First-principles data

[r2SCAN meta-GGA] CsKSn2O3 (R32): calculated direct gap Eg^dir = 1.57 eV
[r2SCANh] Nb7ReB8O32 (I-42m): magnetization M = 0.00 Bohr magnetons per atom
[r2SCAN+U] Cu13O7 (P-1) (remark: the magnetic order is undecided): magnetization M = 0.05 Bohr magnetons per atom
[r2SCAN+rVV10] AlTe (C2/m): volume = 31.9 Å^3/atom
[r2SCAN meta-GGA] Pd4Pt3In (C2/m): enthalpy of formation = -0.24 eV atom⁻¹
[r2SCAN meta-GGA] LiNb6Sb4Te10 (I-43m): bulk modulus B0 = 96 GPa
[r2SCAN meta-GGA] MnInCr4Se8 (F-43m): enthalpy of formation = -0.83 eV atom⁻¹
[r2SCAN+rVV10] Ac3IrC4 (C2/m), (20-1) surface: work function φ = 3.16 eV
[r2SCAN meta-GGA] TiV4W8Hg2 (C2/m): enthalpy of formation = -0.07 eV atom⁻¹
[r2SCAN meta-GGA] Mg2Zr6N9 (Cmcm): enthalpy of formation = -1.73 eV atom⁻¹
[r2SCAN meta-GGA] MgWO4 (C2/m), (110) surface: specific surface energy = 0.33 J/m2
[r2SCANh] PdIn14Ge6S28 (P-1): calculated direct gap Eg^dir = 1.64 eV, theoretical density = 4.53 g/cc, energy relative to competing phases = 106 meV/atom
[r2SCAN meta-GGA] AcPt4In (F-43m): calculated bandgap = 0.00 eV
[r2SCAN+rVV10] Cs2PdO2 (I4/mmm): volume = 26.6 Å^3/atom
[r2SCAN meta-GGA] InSi54As18 (P-3m1): shear modulus of elasticity = 21 GPa, elastic modulus = 51 GPa
[HSE06+D3] Rb3Li2ZnAsTe2 (Pmmn): calculated bandgap = 1.99 eV
[r2SCAN meta-GGA] Tc3Si (Immm): theoretical density = 9.90 g/cc, energy relative to competing phases = 32 meV/atom, cohesive energy of the solid = 6.14 eV atom⁻¹, DOS(EF) = 0.63 per eV per atom [measured: Tc3Si (phase not stated): density = 9.822 g/cm³ (X-ray)]
[r2SCAN meta-GGA] Pd8S (R-3m): enthalpy of formation = -0.04 eV atom⁻¹
[r2SCAN meta-GGA] Ru5ZnAl7 (P-1), (2-13) surface plane: work function φ = 4.76 eV
[the study of adsorption in HSE06 (starting from r2SCAN's structures)] HfGeSi (Cmcm), (010) surface: Ead of H using HSE06 = -0.06 eV, HSE06 adsorption energy of OH = -0.09 eV, difference in adsorption energy (H minus OH) at the HSE06 level = 0.02 eV
[an optimally tuned hybrid with spin-orbit coupling] CaMg2Zr3N6 (R3m): calculated bandgap = 1.62 eV
[r2SCAN meta-GGA] HfMnIr2 (Fm-3m): maximum magnetic moment on an individual atom = 4.09 μB, magnetization = 0.92 T, abs((N_↑ − N_↓)/(N_↑ + N_↓)) at EF = 78 %, energetic preference for ferromagnetism over the lowest-lying alternative ordering = 74 meV per magnetic atom
[r2SCAN meta-GGA] ThHfO4 (I41/a): theoretical density = 9.76 g/cc, energy relative to competing phases = 75 meV/atom, cohesive energy of the solid = 7.87 eV atom⁻¹
[r2SCAN+D4] NbS3-I (P-1), (001) surface plane: ionization energy = 5.05 eV